According to DFT-r2SCAN, a Zn atom (bonded to 4 O; 2.98 Å from the defect) at an O vacancy (charge +2; the missing O was bonded to 2 Ga and 1 Zn; nearest metals Ga at 2.1 Å, Zn at 2.2 Å, Ga at 2.6 Å, Zn at 3.0 Å and In at 3.2 Å) in amorphous form of InGaZnO₄ (remark: such values missed their lab check; a learned potential made the glass; the sign means little, as η is near 1) has a ⁶⁷Zn quadrupole coupling constant (C_Q) of -27.2 MHz and an asymmetry parameter η of the electric field gradient tensor of 0.99.